Calculated properties

O₃TiV [Pm3̄m, #221], under 4 GPa
functional: DFT (PBE)
net magnetic moment μ: 0.60 μ_B/atom

Li2Gd2Si3 [Cmcm]
functional: PBE+U
net magnetic moment μ: 0.00 μ_B/atom

AuInMnZr [P4mm, #99]
functional: DFT (PBE)
net magnetic moment μ: 0.73 μ_B/atom

F₇FeInNa₂ [Imma, #74]
functional: PBE+U
net magnetic moment μ: 0.00 μ_B/atom

Rb4Cd3MnF12 [R-3m]
functional: PBE+U
net magnetic moment μ: 0.25 μ_B/atom

CoGe [Pm3̄m, #221], with the lattice vectors of RuGe
functional: DFT (PBEsol)
net magnetic moment μ: 0.44 μ_B/atom

BiFeO₃ [P4mm, #99]
functional: rev-vdW-DF2
net magnetic moment μ: 0.00 μ_B/atom
measured: BiFeO3 (perovskite): saturation moment per atom 0.01 μB (in a saturating field, 5 K, weak ferromagnetism of canted antiferromagnet, epitaxial film, SQUID magnetometry)

Mn₂PdRh [P4/mmm, #123]
functional: revPBE
remark: not the ground state
net magnetic moment μ: 2.23 μ_B/atom

IrO₂S₂Sr₂ [Imm2, #44]
functional: vdW-DF-C09
net magnetic moment μ: 0.00 μ_B/atom

L11 CuNi [R3̄m, #166]
functional: DFT (PBE)
net magnetic moment μ: 0.08 μ_B/atom

NbFeCo3Cu3 [P-4m2]
functional: DFT (PBEsol)
net magnetic moment μ: 0.56 μ_B/atom

AgCoSr₂ [P4/mmm, #123]
functional: DFT (r2SCAN)
net magnetic moment μ: 0.19 μ_B/atom

Eu₃O₁₂Sb₅ [I4̄3m, #217]
functional: r2SCAN0
net magnetic moment μ: 0.90 μ_B/atom

RhSi₃Tb [I4mm, #107], (001) in-plane biaxial strain of +1.5%
functional: DFT (PBE)
net magnetic moment μ: 1.16 μ_B/atom

Cd₈Cr₄Lu [I4/mmm, #139]
functional: DFT (PBE)
net magnetic moment μ: 0.00 μ_B/atom

CoLa₂MnPb₂ [P4̄m2, #115]
functional: DFT-LDA
net magnetic moment μ: 0.60 μ_B/atom

B2 CoFe, (001) in-plane biaxial strain of -1.2%
functional: DFT (PBE)
net magnetic moment μ: 2.22 μ_B/atom
measured: unstrained CoFe (CsCl type (B2), Pm-3m): saturation moment per atom 2.35 μB (atomically ordered)

B₆Ba₂CoO₁₂ [R3̄, #148]
functional: DFT (r2SCAN)
net magnetic moment μ: 0.14 μ_B/atom

Fe3Co3Ga2C [P4mm], +1% biaxial strain in the (001) plane, other dimensions held
functional: DFT (PBE)
net magnetic moment μ: 0.81 μ_B/atom

HfVO4 [Pc], spins alternating (001) planes
functional: RPBE
net magnetic moment μ: 0.00 μ_B/atom

Li3V2SbO6 [C2/m]
functional: DFT (r2SCAN)
net magnetic moment μ: 0.33 μ_B/atom

BiS₄V [P6̄m2, #187], uniaxially strained by +1.6% along [112̄0]
functional: PBE+D3(BJ)
net magnetic moment μ: 0.14 μ_B/atom

Au₂Mn [I4/mmm, #139], (001) in-plane biaxial strain of +1.6%
functional: DFT (PBEsol)
net magnetic moment μ: 1.33 μ_B/atom
measured: unstrained Au2Mn (tetragonal, I4/mmm): saturation moment per atom 1.16 μB (in a saturating field, field-induced ferromagnetic state, extrapolated to infinite field and 0 K, magnetization)

CoCu [P3m1, #156], (0001) in-plane biaxial strain of -0.5%
functional: DFT (PBE)
net magnetic moment μ: 0.80 μ_B/atom